| formula | space group | method | result |
|---|---|---|---|
| K2PH2 | Cm | DFT-PBEsol | density 1.65 g/cm³ |
| RbCoF4 | P4/mbm | DFT-r2SCAN | density 4.06 g/cm³; energy above competing phases -18 meV/atom; cohesive energy 4.03 eV/atom |